Q: What does r²SCAN give for TaVFe (Imma)?
A: The DOS(E$_{F}$) (with SOC) is 0.80 per eV per atom and the cohesive energy E$_{c}$ including the spin-orbit interaction is 5.71 eV/atom.

Q: What does r²SCAN give for Ba$_{2}$Pd$_{2}$Cu$_{15}$ (R$\bar{3}$m, #166)?
A: The average Bader volume of Ba is 22.7 Å3, the average Bader volume of Pd is 16.4 Å3 and the average Bader volume of Cu is 13.8 Å3.